Computed values

gas-phase dissociation B(NMe2)2 → B(NMe2) + NMe2; PBE0-D3(BJ)//ωB97X-D3(BJ) (remark: not checked against measurements); bond dissociation energy at 0 K 3.46 eV
overall reaction 2 RuH2(PF3)4(g) + 9 SiH2Cl2(g) → Ru2Si3(s) + 6 SiHCl3(g) + 8 PF3(g) + 8 H2(g); optB88-vdW//rev-vdW-DF2 (remark: this method missed its lab check, putting depositions too far uphill); electronic reaction energy 0.92 eV; reaction free energy with each gas at 1 bar (200 °C) -6.63 eV; reaction free energy with each gas at 1 bar (300 °C) -8.03 eV; reaction free energy with each gas at 1 bar (400 °C) -9.42 eV
B at the coincidence interface between Ru(0001) and bcc Ta(110), area per solute 0.76 nm², surface cell ratio 6:5, relative rotation 19.5°, residual Ta strain 0.2% / -1.8%; r²SCAN (remark: not checked against measurements; an idealized interface, with no sites tried inside the Ta); segregation energy from an interstitial site in bulk Ru (negative if bound) (most stable site) -1.15 eV
otherwise hydrogen-saturated 2×1 silicon (001) surface, band of the symmetric Si-H stretch of SiH2 bonded to Cl and Si (one mode per cell) at the reacting site after the step SiH2Cl2(g) → SiH2Cl* + Cl* (at the two atoms of one dimer (bare Si and bare Si)), cell area 2.4 nm²; GGA-PBEsol (remark: the product may have lower forms); harmonic wavenumber 2130 cm-1
gaseous NiFCl, name: chlorofluoronickel; ωB97M-V//ωB97X-D3(BJ); Ni 3d share of the extra electron's orbital in the relaxed anion 89 %; Cl 3p share of the extra electron's orbital in the relaxed anion 6 %; F 2p share of the extra electron's orbital in the relaxed anion 5 %; root-mean-square radius of the extra electron's orbital in the relaxed anion 1.0 Å
AlH2(N(CH3)3) adsorbed on Al-terminated θ-CuAl2(001); RPBE//rev-vdW-DF2 (remark: the same calculation in rev-vdW-DF2 missed its lab check); formation energy (against Al(s), CH4(g), NH3(g) and H2(g)) 2.61 eV
a-Si2N2O with NH2, OH and NH surface densities of 1.7, 3.4 and 3.4 nm⁻², HfCl4 adsorbed on a full inhibitor layer of (dimethylamino)trimethylsilane (bound by SiMe3(NMe2) + H* → SiC3H9* + C2H7N; 2.5 per nm²), 1.18 nm² supercell; transition-state theory on r²SCAN+rVV10 (remark: not checked against measurements; one patch of a glass that a learned potential made; the slab has a lower form; with estimated vibrations); log10 of the rate constant of molecular desorption in s⁻¹ (150 °C) 12.6
w-GaN:Lu with Lu at 8.33% of cation sites, (0001)-oriented film at -3% biaxial strain, single Ga44Lu4N48 special quasirandom structure; r²SCAN+rVV10; density 6.850 g/cm³; effective polar phonon frequency (perpendicular to c) 580 cm-1; effective polar phonon frequency (along c) 549 cm-1
rutile-type TiO2–ZrO2 superlattice with (001) interfaces, 5 and 1 cation planes in turn, stress-free, space group Cmcm, the ideal rutile cell's axes a ≤ b; r²SCAN+rVV10 (remark: this method missed its lab check; the rutile cell can't hold a distortion that may lower it; undoped rutile TiO2 comes out much too soft); soft-mode frequency along a 143 cm-1; soft-mode frequency along b 143 cm-1; soft-mode frequency along c 44 cm-1; soft-mode share of the ionic permittivity along a 0.62; soft-mode share of the ionic permittivity along b 0.62; soft-mode share of the ionic permittivity along c 0.81
H-decorated O vacancy near the interface of amorphous Al2O3 on amorphous InGaZnO4, a-InGaZnO4 side of interface 2, d = 1.6 Å; TASK (remark: one site in one model; shallow levels aren't counted; the passivant doesn't stay bonded at the defect; includes a wider rearrangement of the stack; its depth differs with its charge); stable charge with the Fermi level at the VBM of amorphous InGaZnO4 3 e; stable charge with the Fermi level at the CBM of amorphous InGaZnO4 1 e
aqueous silicon nitride etch step in which water breaks the Si-N bond of the model cluster SiF3-N(SiH3)2 with the help of F⁻, 3 additional explicit water molecules, 1 M etchant, associative mechanism; ωB97M-V/SMD//B3LYP-D4 (remark: this method missed its lab check); electronic energy of the fourth transition state relative to the separated reactants (Si-F breaks and H transfer) -43.5 kJ/mol; electronic energy of the fourth intermediate relative to the separated reactants (adduct) -89.6 kJ/mol; electronic energy of the fifth transition state relative to the separated reactants (H transfer) -59.8 kJ/mol; electronic energy of the fifth intermediate relative to the separated reactants (adduct) -60.0 kJ/mol; electronic energy of the sixth transition state relative to the separated reactants (Si-N breaks) -68.4 kJ/mol; electronic energy of the product complex relative to the separated reactants -98.0 kJ/mol
clean (110) facet of W, reaction Hf(MeCp)2Me2 → HfC13H15* + H* + H* + CH3* (in which further bonds part too; Hf(MeCp)2Me2 = dimethylbis(methylcyclopentadienyl)hafnium), 1.13 nm² supercell; r²SCAN+rVV10 (remark: not checked against measurements; other bonds change too); reaction energy (from the separated reactants to the adsorbed products, with the surface annealed) -5.38 eV
first intermediate in the cleavage of the Ga–Sb bond of the GaSb cluster model GaCl2(H2O)-SbH2 by HBr in aqueous solution, 3 further explicit waters, etchant at 1 mol/L, its parts already together, a path on which the metal first binds the new group; at this point: with the bond whole and a new group other than water on the metal; ωB97M-V/SMD//B3LYP-D4; Ga-Sb Wiberg bond order (bond to the leaving group) 0.96; intrinsic atomic orbital charge on the central Ga 0.46 e; intrinsic atomic orbital charge on the leaving Sb 0.17 e; Ga-Br Wiberg bond order (new bond) 0.81
B-ditantalum pentoxide, interstitial ruthenium; G0W0@r²SCAN + r²SCAN relaxation energies (remark: a lower state may be missing; less sure for a partly filled d or f shell; a charge may not be stable; the host's gap is unsure; not converged with the cell's size; not checked against measurements); transition level above valence band (+3/+2) 2.19 eV
clean Ru(0001) surface after uptake of 5.3 Br atoms/nm², reaction 1/2 Br2(g) → Br(surface), 0.76 nm² surface cell; r²SCAN+rVV10 (remark: this method missed its lab check); mean reaction energy (from zero up to this coverage) -2.80 eV; mean reaction energy (from 4.0 per nm² up to this coverage) -2.90 eV
the reaction Ti(NH3)Cl4* → TiCl4* + NH3* on N/Ti-terminated TiN(100); RPBE//rev-vdW-DF2 (remark: only an estimate, as no saddle converged); activation barrier from the adsorbed reactant 0.59 eV
N_O in amorphous In-Ga-Zn-O (In:Ga:Zn = 5:1:3), oxygen site, original nearest neighbors: Ga 1.88 Å, In 2.16 Å, In 2.18 Å, In 2.23 Å; HSE (remark: a learned potential made the glass; not checked against measurements, and a related check on crystals missed; one site in one model); transition level above valence band (+1/-1) 1.60 eV
gas-phase dissociative electron attachment e⁻ + GeHEt2 → GeHEt⁻ + C2H5; PBE0-D3(BJ)//ωB97X-D3(BJ) (remark: not checked against measurements); thermochemical threshold energy at 0 K 1.12 eV
rutile TiO2 with 2 Al for Ti and 1 O vacancy in 16 formula units, lowest arrangement found, (110) film strained 50% of the way to the lattice of SnO2, space group Cm; GGA-PBEsol (remark: not checked against measurements; the rutile cell can't hold a distortion that may lower it; for one orientation of the dopants); computed band gap 2.0 eV
non-crystalline Al2O3 with 7.2 surface OH groups per square nanometer, tetrakis(dimethylamido)hafnium adsorbed on a full inhibitor layer of acetic acid (bound by AcOH + OH* → C2H3O2* + H2O; 5.4 per nm²), less one molecule per cell,, 1.11 nm² supercell; optB88-vdW//r²SCAN+rVV10 (remark: not checked against measurements; one patch of a glass that a learned potential made; the reference layer relaxed to a lower form; the slab has a lower form); molecular adsorption energy (negative if bound) -1.21 eV
aqueous reaction of water with the SiCN model cluster Si(OH)3-NHCH3 that breaks the Si–N bond, 3 additional explicit water molecules, pure water, associative pathway, not the lowest one found; ωB97M-V/C-PCM//B3LYP-D4 (remark: this method missed its lab check; ωB97M-V's Si-N barriers are far below those from measured etch rates); Gibbs energy barrier at 25 °C (largest rise from the reactants or any minimum reached first) 50.2 kJ/mol
cubic rocksalt (B1) AlN with zinc and zirconium substituting 16.7% and 16.7% of the cations, respectively, unstressed, disorder represented by a single Al32Zn8Zr8N48 quasirandom cell; DFT-LDA (remark: the same calculation in r2SCAN+rVV10 missed its lab check); energy relative to the wurtzite phase 179.0 meV per formula unit
HF attack on the phosphosilicate glass (PSG) model cluster SiF3-OPO(OH)2 in water with rupture of the Si–O bond, 3 additional explicit water molecules, 1 M etchant, associative mechanism; LC-ωPBE-D3(BJ)/SMD//B3LYP-D4 (remark: this method missed its lab check; the change with temperature is unreliable); log10 of the Eyring rate per bond in s⁻¹ (80 °C, 1 mol/L of etchant) 7.1
amorphous InGaZnO_x (In/Ga/Zn molar ratio 3/1/2), O atom (neighbours Zn at 1.94 Å (which has 4 O), In at 2.16 Å (7 O), In at 2.20 Å (6 O), In at 2.20 Å (7 O); 3.12 Å from the defect) at an O vacancy holding one H (charge +1; as H on metal; the missing O was bonded to 2 In, 1 Ga and 1 Zn; nearest metals Zn at 1.8 Å, In at 2.0 Å, In at 2.1 Å, Ga at 2.8 Å and Ga at 3.5 Å); HSE06 ΔSCF on r²SCAN geometries (remark: not checked against measurements; a learned potential made the glass; without the cell's charged background, about 0.2 eV higher per unit of positive charge); core-level O 1s binding-energy shift (relative to its element's mean in the defect-free film) -0.41 eV
amorphous In-Ga mixed oxide with a molar In-to-Ga ratio of 1:2, In atom (neighbours O at 2.02, 2.08, 2.15, 2.16 and 2.24 Å; nearest metal Ga at 3.35 Å; 3.83 Å from the defect) at an O vacancy (charge +1; the missing O was bonded to 1 In and 2 Ga; nearest metals Ga at 1.5 Å, Ga at 2.1 Å, In at 2.2 Å, Ga at 3.4 Å and Ga at 3.4 Å); HSE06 on r²SCAN geometries (remark: not checked against measurements; a learned potential made the glass; this method's Ga and In couplings were 30 to 70% too small in two measured radicals; the isotropic part lacks core polarization; this form is never the stable one in HSE06); isotropic ¹¹⁵In hyperfine coupling -9.7 MHz; principal ¹¹⁵In hyperfine value (smallest in size) -9.4 MHz; principal ¹¹⁵In hyperfine value (middle in size) -9.7 MHz; principal ¹¹⁵In hyperfine value (largest in size) -9.9 MHz
hydroxylated α-cristobalite SiO2(101) with 4.9 single silanols per nm², after adsorption of 0.6 HCl per nm², 1.63 nm² surface cell; r²SCAN+rVV10 (remark: from a provisional projection); mean H-O ICOHP (added H bonded to 1 O) -9.12 eV; mean H-O bond order ICOBI (added H bonded to 1 O) 0.82
gas-phase ion-pair dissociation e⁻ + IrO2F2 → IrO2F⁺ + F⁻ + e⁻; PBE0-D3(BJ)//ωB97X-D3(BJ) (remark: not checked against measurements); thermochemical threshold energy at 0 K 9.77 eV
anatase TiO2 co-doped with 2 Al and 2 Ta on Ti sites per 8 formula units, energetically preferred among sampled configurations, mechanically free, C222 structure, axes a ≤ b of the anatase parent cell; PBEsol on r²SCAN+rVV10 geometries (remark: not checked against measurements); mean Born effective charge of Al along a 3.58 e; mean Born effective charge of Al along b 3.58 e; mean Born effective charge of Al along c 3.47 e; mean Born effective charge of O along a -2.79 e; mean Born effective charge of O along b -2.79 e; mean Born effective charge of O along c -2.54 e
AlScAu2 [Fm-3m, no. 225]; RPBE + Boltzmann transport with electron-phonon scattering (remark: the same calculation in r2SCAN missed its lab check; the phonons aren't converged); phonon-limited resistivity at 295 K 33.4 μΩ cm; electron mean free path at 295 K, as ρλ over the phonon-limited resistivity 3.16 nm
gas-phase reaction RhCl3 + HI → RhCl2I + HCl; PBE0-D3(BJ)//ωB97X-D3(BJ) (remark: the same calculation in ωB97M-V missed its lab check on activation energies; a ground state's spin is unsure); activation enthalpy at 298 K (from separated reactants, singlet path) -52.9 kJ/mol
w-AlN:Gd with Gd at 16.7% of cation sites, ε = 0% (biaxial), (0001) film, Al40Gd8N48 SQS supercell, collective wurtzite-to-wurtzite inversion via the layered-hexagonal geometry; DFT-LDA; spontaneous polarization (half the charge switched along c) 122.0 μC/cm²
gaseous BH3(NHMe2)⁺, doublet, cation of: (dimethylamine)trihydridoboron; ωB97X-D3(BJ); zero-point energy 3.401 eV